Computed values

SrMgGe (P4/nmm) by r²SCAN → rms displacement of Sr along c at 298 K 0.103 Å, square root of the mean-square displacement (MSD) of Sr along an axis normal to c at 298 K 0.106 Å, rms displacement of Mg along c at 298 K 0.103 Å, square root of the mean-square displacement (MSD) of Mg along an axis normal to c at 298 K 0.097 Å, rms displacement of Ge along c at 298 K 0.097 Å, square root of the mean-square displacement (MSD) of Ge along an axis normal to c at 298 K 0.091 Å
orthoferrite SmFeO3 by r2SCAN+U → rms displacement u_rms of Sm along [100] at T = 298 K 0.065 Å, rms displacement u_rms of Sm along [010] at T = 298 K 0.068 Å, rms displacement of Sm along c at 298 K 0.070 Å, rms displacement u_rms of Fe along [100] at T = 298 K 0.063 Å, rms displacement u_rms of Fe along [010] at T = 298 K 0.061 Å, rms displacement of Fe along c at 298 K 0.063 Å
Mg2NiH4 (C2/c) by r²SCAN → rms displacement u_rms of Mg along [100] at T = 298 K 0.114 Å, rms displacement u_rms of Mg along [010] at T = 298 K 0.103 Å, rms displacement of Mg along c at 298 K 0.107 Å, rms displacement u_rms of Ni along [100] at T = 298 K 0.084 Å, rms displacement u_rms of Ni along [010] at T = 298 K 0.082 Å, rms displacement of Ni along c at 298 K 0.081 Å
NaHSeO4 (P21/c) by r²SCAN → rms displacement u_rms of Se along [100] at T = 298 K 0.110 Å, rms displacement u_rms of Se along [010] at T = 298 K 0.110 Å, rms displacement of Se along c at 298 K 0.114 Å, rms displacement u_rms of O along [100] at T = 298 K 0.142 Å, rms displacement u_rms of O along [010] at T = 298 K 0.137 Å, rms displacement of O along c at 298 K 0.144 Å
La2EuS4 (I-42d) by r²SCAN → rms displacement of La along c at 298 K 0.081 Å, square root of the mean-square displacement (MSD) of La along an axis normal to c at 298 K 0.087 Å, rms displacement of Eu along c at 298 K 0.100 Å, square root of the mean-square displacement (MSD) of Eu along an axis normal to c at 298 K 0.088 Å, rms displacement of S along c at 298 K 0.090 Å, square root of the mean-square displacement (MSD) of S along an axis normal to c at 298 K 0.091 Å
Al2GeSe (I-42d) by r²SCAN → rms displacement of Al along c at 298 K 0.102 Å, square root of the mean-square displacement (MSD) of Al along an axis normal to c at 298 K 0.102 Å, rms displacement of Ge along c at 298 K 0.095 Å, square root of the mean-square displacement (MSD) of Ge along an axis normal to c at 298 K 0.097 Å, rms displacement of Se along c at 298 K 0.092 Å, square root of the mean-square displacement (MSD) of Se along an axis normal to c at 298 K 0.091 Å
CuZn2(PO4)2 (P-1) by r²SCAN → rms displacement u_rms of P along [100] at T = 298 K 0.064 Å, rms displacement u_rms of P along [010] at T = 298 K 0.071 Å, rms displacement of P along c at 298 K 0.074 Å, rms displacement u_rms of O along [100] at T = 298 K 0.085 Å, rms displacement u_rms of O along [010] at T = 298 K 0.089 Å, rms displacement of O along c at 298 K 0.096 Å
Na2CuF4 (P21/c) by r²SCAN → rms displacement u_rms of Na along [100] at T = 298 K 0.114 Å, rms displacement u_rms of Na along [010] at T = 298 K 0.133 Å, rms displacement of Na along c at 298 K 0.107 Å, rms displacement u_rms of Cu along [100] at T = 298 K 0.094 Å, rms displacement u_rms of Cu along [010] at T = 298 K 0.091 Å, rms displacement of Cu along c at 298 K 0.098 Å